r²SCAN gives a Ga atom (bonded to 5 O; to 4 O without the defect; 2.41 Å from the defect) at interstitial H (charge -1; as a hydroxyl; nearest metals Ga at 2.4 Å, In at 2.8 Å, In at 2.9 Å, In at 3.1 Å and Ga at 3.1 Å) in amorphous 3:2:1 indium-gallium-zinc oxide (remark: such values missed their lab check; a learned potential made the glass; metals trap two of the electrons, and in HSE06 such forms are almost never as stable as charge +1; includes a lasting rearrangement of the glass) a ⁷¹Ga NMR quadrupolar coupling parameter C_Q of -10.3 MHz and a η (EFG) of 0.22.